[HSE06] Rb2UO4 (I4/mmm): calculated band gap Eg = 3.80 eV